{"formula": "RbAg2AuS2", "sg": "C2/c", "xc": "MS-B86bl", "remark": "doubtful: it includes the strain energy of another functional's geometry", "energy of formation [eV/atom]": -0.4}
{"formula": "BiZnRb", "sg": "P4/nmm", "xc": "LDA", "energy of formation [eV/atom]": -0.2}
{"formula": "PbRh2S6", "sg": "P-31m", "xc": "r2SCAN", "energy of formation [eV/atom]": -0.3}
{"formula": "CdAgSr2", "sg": "P21/m", "xc": "PET-OMat-S (machine-learned potential)", "energy of formation [eV/atom]": -0.3}
{"formula": "Mg2Ge2S3Se", "sg": "C2/m", "xc": "r2SCAN", "remark": "doubtful: it includes the strain energy of another functional's geometry", "energy of formation [eV/atom]": -0.9}
{"formula": "Hf6C2B", "sg": "P-31m", "case": "P-31m-ordered, unlike-pair fraction 33%", "xc": "MS0", "remark": "doubtful: it includes the strain energy of another functional's geometry", "energy of formation [eV/atom]": -0.5}
{"formula": "Al3Fe4", "sg": "I4/mmm", "xc": "PET-OMat-S (machine-learned potential)", "energy of formation [eV/atom]": -0.2}
{"formula": "Sr3GeO5", "sg": "P-43m", "xc": "r2SCAN", "energy of formation [eV/atom]": -2.8}
{"formula": "ordered Hg0.5Cd0.5Se0.25Te0.75", "sg": "P3m1", "xc": "LDA", "remark": "doubtful: it includes the strain energy of another functional's geometry", "energy of formation [eV/atom]": -0.2}
{"formula": "Ca4As2HBr", "sg": "R-3m", "xc": "PBEsol+D3", "energy of formation [eV/atom]": -1.4}
{"formula": "Ni6AgAl2", "sg": "Fmmm", "xc": "PET-OMat-S (machine-learned potential)", "energy of formation [eV/atom]": -0.2}
{"formula": "V5Te2", "sg": "I4/mmm", "xc": "r2SCAN+SOC", "remark": "doubtful: it includes the strain energy of another functional's geometry", "energy of formation [eV/atom]": -0.1}
{"formula": "Mg5RhZn", "sg": "P4/mmm", "xc": "PBEsol", "energy of formation [eV/atom]": -0.1}
{"formula": "AuInSc2Se4", "sg": "P2/m", "xc": "PBEsol", "energy of formation [eV/atom]": -1.0}
{"formula": "C26H10N4Se4", "sg": "P-1", "xc": "r2SCAN+D3(BJ)", "energy of formation [eV/atom]": 0.2}
{"formula": "Sc2Se3", "sg": "R-3", "xc": "r2SCAN", "energy of formation [eV/atom]": -2.0}